First-principles data

formula; symmetry; system; method; calculated band gap Eg [eV]; experiment
SrVO3F; Pnma; start: r²SCAN; GW (G0W0 from r2SCAN); 5.27; -
NO2ClF2; P-1; -; r2SCAN+D4; 2.90; -
celsian (barium aluminum silicate); -; -; HSE; 6.64; -
Fr₂SnBi₂; Ibam; -; HSE; 0.64; -
scheelite-type NaLaMo₂O₈; I4̄; -; HSE; 4.99; -
CsInSe2; I4/mcm; -; HSE; 2.70; CsInSe2 (phase not stated): band gap = 2.81 eV
Zr₂In₂Pb₅C; P3̄m1; -; r²SCAN; 0.00; -
Cs₅AgCl₄; P4/mmm; -; HSE; 1.19; -